Si(100)-(2×1), with one H on each dimer atom, then modified (H replaced by F: 6.8 per nm²), recoil ejection of SiF from the surface, kick along the outward normal to the group SiF as a whole, which has 3 Si-Si bonds to the surface and whose Si lies 1.51 Å below the highest atom, 1.18 nm² cell at 0 K; HSE06 on r²SCAN geometries (remark: the same calculation in r2SCAN missed its lab check on differences between elements' cohesive energies); unrelaxed binding energy of SiF (cost of removal as a neutral unit, all atoms fixed) 6.42 eV